{"compound": "c-sodium tetraselenophosphate", "method": "r2SCAN", "average Bader charge of Na [e]": 0.86, "average Bader charge of P [e]": 0.51, "average Bader charge of Se [e]": -0.77}
{"compound": "intermetallic YNiSn₃", "space_group": "I4mm", "method": "r2SCAN", "average Bader charge of Y [e]": 1.63, "average Bader charge of Ni [e]": -0.62, "average Bader charge of Sn [e]": -0.34}
{"compound": "Ti2Pd3Ag", "space_group": "P4mm", "method": "r2SCAN", "average Bader charge of Ti [e]": 1.53, "average Bader charge of Pd [e]": -0.85, "average Bader charge of Ag [e]": -0.51}
{"compound": "intermetallic Ca₂MgAg₃Zn₄", "space_group": "P4̄m2", "method": "r2SCAN", "average Bader charge of Ca [e]": 1.41, "average Bader charge of Mg [e]": 1.44, "average Bader charge of Ag [e]": -0.92, "average Bader charge of Zn [e]": -0.37}
{"compound": "Pd₈TeSe₂", "space_group": "C2/m", "method": "r2SCAN", "average Bader charge of Pd [e]": -0.02, "average Bader charge of Te [e]": 0.39, "average Bader charge of Se [e]": -0.13}
{"compound": "ErBi₂O₄Cl", "space_group": "P4/mmm", "method": "r2SCAN", "average Bader charge of Er [e]": 2.26, "average Bader charge of Bi [e]": 1.89, "average Bader charge of O [e]": -1.31, "average Bader charge of Cl [e]": -0.78}
{"compound": "Rh₄Sb₃Te₅", "space_group": "R3", "method": "r2SCAN", "average Bader charge of Rh [e]": -0.33, "average Bader charge of Sb [e]": 0.43, "average Bader charge of Te [e]": 0.01}
{"compound": "Ba4Pd2O", "space_group": "I4/mmm", "method": "r2SCAN", "average Bader charge of Ba [e]": 1.19, "average Bader charge of Pd [e]": -1.64, "average Bader charge of O [e]": -1.48}
{"compound": "K₂Na(CO₃)(HCO₃)·2H₂O", "space_group": "Pnma", "method": "r2SCAN+rVV10", "average Bader charge of K [e]": 0.88, "average Bader charge of Na [e]": 0.90, "average Bader charge of H [e]": 0.62, "average Bader charge of C [e]": 2.34, "average Bader charge of O [e]": -1.31}
{"compound": "intermetallic Mg₂RhPt", "space_group": "Fm3̄m", "method": "r2SCAN", "average Bader charge of Mg [e]": 1.61, "average Bader charge of Rh [e]": -1.27, "average Bader charge of Pt [e]": -1.95}
{"compound": "Ba6PdAg2Au", "space_group": "P21/c", "method": "r2SCAN", "average Bader charge of Ba [e]": 1.04, "average Bader charge of Pd [e]": -1.67, "average Bader charge of Ag [e]": -1.50, "average Bader charge of Au [e]": -1.54}
{"compound": "CmZnSbO", "space_group": "P4/nmm", "method": "r2SCAN", "mean net atomic charge of curium from Bader analysis [e]": 1.95, "average Bader charge of Zn [e]": 0.35, "average Bader charge of Sb [e]": -0.96, "average Bader charge of O [e]": -1.35}